Compound; Case; Method; Remark; Smallest pseudocubic lattice constant [Å]; Intermediate axis length of the pseudocubic unit cell [Å]; Longest pseudocubic lattice parameter [Å]
ZrO2 in the monoclinic P21/c phase; on a (001) polar-phase template at -3% epitaxial strain, each phase in its own minimum-energy orientation; DFT-LDA; not checked against measurements; 4.866; 5.057; 5.364
tetragonal (P42/nmc) HfO2 with Ca on 6.25% of the cation sites and compensating vacancies on 3.12% of the O sites; clamped to the polar phase's (001) plane at +2% biaxial strain, in its own lowest orientation, one quasi-random Hf30Ca2O62 cell; r²SCAN; "not checked against measurements; the tetragonal cell is distorted, and is tetragonal only on average"; 5.044; 5.135; 5.362
tetragonal (P42/nmc) Hf0.5Zr0.5O2 with Sc on 12.5% of the cation sites and compensating vacancies on 3.12% of the O sites; clamped to the polar phase's (111) plane at +2% biaxial strain, in its own lowest orientation, one quasi-random Hf14Zr14Sc4O62 cell; DFT-LDA; "not checked against measurements; the tetragonal cell is distorted, and is tetragonal only on average"; 5.049; 5.064; 5.109
monoclinic (P21/c) ZrO2 with Ba on 3.12% of the cation sites and compensating vacancies on 1.56% of the O sites; stress-free, one quasi-random Zr31BaO63 cell; HSE; not checked against measurements; 5.153; 5.227; 5.330
HfO2:Lu (6.25 cat%) in the monoclinic P21/c phase with compensating V_O on 1.56% of sites; 0 GPa, Hf30Lu2O63 quasirandom supercell, single configuration; r²SCAN+rVV10; not checked against measurements; 5.108; 5.191; 5.273
monoclinic (P21/c) Hf0.5Zr0.5O2 with Al on 6.25% and Ga on 6.25% of cation sites and compensating vacancies on 3.12% of O sites; 0 GPa, Hf14Zr14Al2Ga2O62 quasirandom supercell, single configuration; r²SCAN+rVV10; not checked against measurements; 5.087; 5.141; 5.280
P42/nmc Hf0.5Zr0.5O2 containing 3.12 cation% Ca, compensating O vacancies on 1.56% and further uncompensated O vacancies on 3.12% of the O sites; 0 GPa, Zr16Hf15CaO61 quasirandom supercell, single configuration; r²SCAN; "not checked against measurements; the tetragonal cell is distorted, and is tetragonal only on average; the atoms moved further after the cell was relaxed, which leaves some stress"; 5.084; 5.087; 5.186
tetragonal (P42/nmc) HfO2 doped with 6.25 at.% Sn (cation basis); -2% biaxial strain relative to the polar phase's (111) plane, lowest-energy orientation for this phase, one Hf30Sn2O64 SQS cell; r²SCAN; "not checked against measurements; the tetragonal cell is distorted, and is tetragonal only on average"; 5.107; 5.110; 5.287
La/F co-doped Hf0.5Zr0.5O2 (antipolar o-phase, Pbca, 12.5% La on cation sites, 6.25% F on anion sites); 0 GPa, Hf14Zr14La4O60F4 quasirandom supercell, single configuration; r²SCAN+rVV10; not checked against measurements; 5.111; 5.168; 5.301
polar orthorhombic (Pca21) ZrO2 with Ce on 6.25% of the cation sites; -1% biaxial strain relative to the polar phase's (111) plane, lowest-energy orientation for this phase, one Zr30Ce2O64 SQS cell; r²SCAN+rVV10; not checked against measurements; 5.074; 5.099; 5.261
monoclinic (P21/c) Hf0.5Zr0.5O2 with Sn on 6.25% of the cation sites and uncompensated vacancies on 1.56% of the O sites; stress-free, one quasi-random Hf15Zr15Sn2O63 cell; GGA-PBEsol; not checked against measurements; 5.101; 5.200; 5.286
P42/nmc-phase ZrO2 whose cation sites are 6.25% Y and whose O sites are 1.56% vacant, the vacancies compensating the dopant; 0% biaxial strain relative to the polar phase's (111) plane, lowest-energy orientation for this phase, one Zr30Y2O63 SQS cell; DFT-LDA; not checked against measurements; 5.044; 5.057; 5.124
HfO2 (Pbcn, SG 60); on a (001) polar-phase template at +1% epitaxial strain, each phase in its own minimum-energy orientation; GGA-PBEsol; not checked against measurements; 5.068; 5.281; 5.571
non-polar orthorhombic (Pbcn) HfO2 with Co on 3.12% of the cation sites and compensating vacancies on 1.56% of the O sites; stress-free, one quasi-random Hf31CoO63 cell; r²SCAN; not checked against measurements; 4.903; 5.224; 5.733
titanium-doped Hf0.5Zr0.5O2, orthorhombic, space group Pbcn (No. 60), 25% cation-site doping; 0 GPa, Hf12Zr12Ti8O64 quasirandom supercell, single configuration; r²SCAN; not checked against measurements; 4.857; 5.138; 5.675
Hf0.5Zr0.5O2:Y (6.25 cat%) in the monoclinic P21/c phase with compensating V_O on 1.56% of sites; 0% biaxial strain relative to the polar phase's (001) plane, lowest-energy orientation for this phase, one Hf15Zr15Y2O63 SQS cell; GGA-PBEsol; not checked against measurements; 5.050; 5.253; 5.304
P42/nmc-phase Hf0.5Zr0.5O2 whose cation sites are 12.5% Y and whose O sites are 3.12% vacant, the vacancies compensating the dopant; 0% biaxial strain relative to the polar phase's (111) plane, lowest-energy orientation for this phase, one Hf14Zr14Y4O62 SQS cell; r²SCAN; "not checked against measurements; the tetragonal cell is distorted, and is tetragonal only on average"; 5.136; 5.142; 5.170
monoclinic (P21/c) ZrO2 with Y on 6.25% of the cation sites, Ce on 3.12% of the cation sites and compensating vacancies on 1.56% of the O sites; stress-free, one quasi-random Zr29Y2CeO63 cell; HSE; not checked against measurements; 5.178; 5.217; 5.340
tetragonal (P42/nmc) ZrO2 with Y on 12.5% of the cation sites and compensating vacancies on 3.12% of the O sites, with the dopants filling adjacent cation planes in turn, normal to the polar phase's b axis; stress-free, Zr28Y4O62 cell; GGA-PBEsol; -; 5.118; 5.120; 5.142
polar orthorhombic (Pca21) HfO2 with Si on 6.25% of the cation sites; 0% biaxial strain relative to the polar phase's (001) plane, lowest-energy orientation for this phase, one Hf30Si2O64 SQS cell; GGA-PBEsol; not checked against measurements; 4.988; 5.015; 5.265
t-phase (P42/nmc) Hf0.5Zr0.5O2 with Gd and Ga dopants on 3.12% and 3.12% of the cation sites and compensating vacancies on 1.56% of the O sublattice; 0 GPa, Hf15Zr15GdGaO63 quasirandom supercell, single configuration; r²SCAN; not checked against measurements; 5.090; 5.093; 5.214
antipolar orthorhombic Pbca Hf0.5Zr0.5O2 with a scandium cation fraction of 6.25% and a compensating oxygen-vacancy concentration of 1.56% of O sites; 0 GPa, Hf15Zr15Sc2O63 quasirandom supercell, single configuration; r²SCAN; not checked against measurements; 5.027; 5.091; 5.242
P42/nmc-phase Hf0.5Zr0.5O2 whose cation sites are 3.12% Sr and whose O sites are 1.56% vacant, the vacancies compensating the dopant; 0% biaxial strain relative to the polar phase's (111) plane, lowest-energy orientation for this phase, one Zr16Hf15SrO63 SQS cell; r²SCAN+rVV10; not checked against measurements; 5.083; 5.083; 5.194
Pbcn HfO2 doped with Ta on 12.5% of cation sites, charge-compensated by vacancies on 3.12% of cation sites; 0 GPa, Hf27Ta4O64 quasirandom supercell, single configuration; GGA-PBEsol; not checked against measurements; 4.876; 5.194; 5.722
ZrO2:Al (6.25 cat%) in the monoclinic P21/c phase with compensating V_O on 1.56% of sites; +2% biaxial strain relative to the polar phase's (111) plane, lowest-energy orientation for this phase, one Zr30Al2O63 SQS cell; r²SCAN+rVV10; not checked against measurements; 4.970; 5.126; 5.299
monoclinic (P21/c) Hf0.5Zr0.5O2 with S on 3.12% of the anion sites; 0 GPa, Hf16Zr16O62S2 quasirandom supercell, single configuration; DFT-LDA; not checked against measurements; 5.081; 5.182; 5.216
tetragonal (P42/nmc) HfO2 with Sc on 6.25% of the cation sites and compensating vacancies on 1.56% of the O sites; clamped to the polar phase's (001) plane at 0% biaxial strain, in its own lowest orientation, one quasi-random Hf30Sc2O63 cell; r²SCAN; "not checked against measurements; the tetragonal cell is distorted, and is tetragonal only on average"; 5.030; 5.089; 5.240
polar orthorhombic (Pca21) HfO2 with uncompensated vacancies on 3.12% of the O sites; clamped to the polar phase's (111) plane at -2% biaxial strain, in its own lowest orientation, Hf32O62 cell; DFT-LDA; not checked against measurements; 4.936; 4.941; 5.135
Nb/N co-doped ZrO2 (antipolar o-phase, Pbca, 12.5% Nb on cation sites, 6.25% N on anion sites); 0 GPa, Zr28Nb4O60N4 quasirandom supercell, single configuration; DFT-LDA; not checked against measurements; 4.966; 5.022; 5.195
Mo:Hf0.5Zr0.5O2, tetragonal P42/nmc, 12.5% cation-site substitution with 6.25% cation-site vacancies as charge compensation; 0 GPa, Zr14Hf12Mo4O64 quasirandom supercell, single configuration; HSE; "not checked against measurements; the tetragonal cell is distorted, and is tetragonal only on average"; 5.073; 5.079; 5.281
polar orthorhombic (Pca21) ZrO2 with Ti on 6.25% of the cation sites; clamped to the polar phase's (111) plane at -1% biaxial strain, in its own lowest orientation, one quasi-random Zr30Ti2O64 cell; r²SCAN+rVV10; not checked against measurements; 5.019; 5.048; 5.239
P42/nmc-phase HfO2 whose cation sites are 12.5% Al and whose O sites are 3.12% vacant, the vacancies compensating the dopant; -2% biaxial strain relative to the polar phase's (001) plane, lowest-energy orientation for this phase, one Hf28Al4O62 SQS cell; r²SCAN; "not checked against measurements; the tetragonal cell is distorted, and is tetragonal only on average"; 4.883; 5.172; 5.246